wurtzite Al0.67Sc0.33N with Zn on 8.33% of the cation sites and Si on 8.33% of the cation sites, stress-free, one quasi-random Al24Sc16Si4Zn4N48 cell, uniform polarization reversal through the layered hexagonal structure | r²SCAN+rVV10 (remark: this method missed its lab check; real films switch at far lower fields) | forward-switching intrinsic E_c, from the steepest gradient of the energy–polarization path: 13.8 MV/cm | intrinsic E_c from the steepest slope of the path (backward): 13.6 MV/cm
amorphous In-Ga oxide (In:Ga = 2:1), Ga atom (with a share of the trapped electrons; neighbours O at 1.88, 1.91, 1.95 and 2.11 Å; nearest metal Ga at 2.49 Å; 2.09 Å from the defect) at an O vacancy holding one H (charge -1; as H on metal; the missing O was bonded to 2 In and 2 Ga; nearest metals In at 1.9 Å, Ga at 2.1 Å, In at 2.2 Å, Ga at 2.3 Å and Ga at 3.4 Å) | HSE06 ΔSCF on r²SCAN geometries (remark: not checked against measurements; a learned potential made the glass; it may ionize in a larger cell; metals trap two of the electrons, and in HSE06 such forms are almost never as stable as charge +1; includes a lasting rearrangement of the glass; without the cell's charged background, about 0.2 eV higher per unit of positive charge) | Ga 2p core-level binding energy shift relative to the Ga average in the defect-free film: -0.60 eV
the reaction SiH2I2* → SiH2I* + I* on Si-terminated tetragonal WSi2(112) precovered with 12.9 O per nm², 1.24 nm² cell | r²SCAN+rVV10//rev-vdW-DF2 (remark: not checked against measurements; the surface itself rearranges; it may split as it lands; may include a further rebuilding of the surface) | reaction energy with each species adsorbed separately: -0.03 eV
SiH2I2 adsorbed on the Ni/Si-terminated (111) surface of NiSi precovered with 1.3 iPr-amd per nm², 1.54 nm² cell, iPr-amd: N,N'-diisopropylacetamidinate | r²SCAN+rVV10//rev-vdW-DF2 (remark: the same calculation in rev-vdW-DF2 missed its lab check on clean surfaces; an adsorbed state may be short-lived; the clean surface's cell may differ in width; it binds differently on the clean surface) | weakening of adsorption relative to the clean surface (positive if weaker): 0.07 eV
Si (Fd-3m), Si vacancy at the vacancy-type Frank partial, Burgers vector 1/3⟨111⟩, line along ⟨110⟩, fault plane (111), core structure: 5/7 ring, with every atom fourfold, one defect per 15.4 Å of line | HSE06 on r²SCAN geometries (remark: not checked against measurements) | bulk defect level (0/-1) above E_v: 0.79 eV | bulk defect level (-1/-2) above E_v: 0.94 eV
single Zn atom on S-deficient freestanding monolayer 1T-HfS2, with a closest pair of S atoms removed from the top and bottom surfaces, at the transition state for passing through | r²SCAN+rVV10 | nearest-neighbor Zn–S distance: 2.50 Å
pristine (0001) facet of β-phase Si3N4, F atom (bonded to C; F-C 1.33 Å; one of 6 alike) of intact adsorbed octafluorocyclobutane, coverage 0.67 per nm² | HSE06 ΔSCF on r²SCAN+rVV10 geometries (remark: not checked against measurements; the surface is metastable, as it has a lower form; at best metastable, as a reacted form is lower; less sure, as electrons probably drifted into a level that the hole pulls down) | E_B(F 1s) − E_B(F 1s, F bonded to C in C4F8 gas): -0.09 eV
pre-reactive complex for gas-phase ligand exchange between RhH2Cl and AlH3 to form RhH3 and AlH2Cl, singlet | r²SCAN-D4//ωB97X-D3(BJ) (remark: not checked against measurements) | H − H(separated reactants) at 298 K: -234.0 kJ mol⁻¹
amorphous oxide of In and Ga in the atomic ratio 1:2, O atom (bonded to 2 In and 1 Ga; to 1 In and 2 Ga without the defect; 1.91 Å from the defect) at an O vacancy (charge +2; the missing O was bonded to 2 In and 2 Ga; nearest metals In at 2.0 Å, Ga at 2.3 Å, Ga at 2.4 Å, In at 2.5 Å and In at 3.5 Å) | r2SCAN (remark: such values missed their lab check; a learned potential made the glass) | ¹⁷O QCC (C_Q): 5.31 MHz | EFG tensor asymmetry: 0.47
CHC adsorbed on Ru/Si-terminated CsCl-type RuSi(110) precovered with 9.3 SiCl per nm², 0.97 nm² cell | rev-vdW-DF2 (remark: this method missed its lab check on clean surfaces; the surface itself rearranges; the layer rearranges into a lower form than its reference) | reaction energy of formation from gaseous CH4 and gaseous H2: 4.70 eV | weakening of adsorption relative to the clean surface (positive if weaker): 1.46 eV
interfacial N dangling bond backed by two Si and one Ga, with F added, in Si3N4 on the polar faces of Al0.25Ga0.75N, 1.4 Å into the amorphous Si3N4 from interface 1, the metal face, (0001), of Al0.25Ga0.75N against Si3N4 | HISS (remark: one site in one model; the site was built around H, so may be tight; a lower structure may be missing; the passivant doesn't stay bonded at the defect; the defect moves or rebonds away from this site; not checked against measurements) | E_b(F) at constant q = -1 (vs. free F atom, E_b > 0 means bound): 1.96 eV | E_bind(F) (isolated-atom reference, exothermic positive, E_F at midgap of Al0.25Ga0.75N): 1.96 eV | F binding energy relative to the gas-phase atom (positive when bound, electron chemical potential at the Al0.25Ga0.75N CBM): 3.24 eV
amorphous InGaZnO4, one Ar atom, at one cell's lowest site, centred 2.29 Å from the nearest atom of the undisturbed glass, closest contact Ar to Zn 2.83 Å, at rest | r²SCAN+rVV10 (remark: a learned potential made the glass; bonds of the glass change) | QTAIM charge of Ar: -0.03 e | Δr_max of the host atoms: 2.09 Å | deformation energy of the glass: 0.39 eV | residual strain energy E_strain after removing the gas: 0.29 eV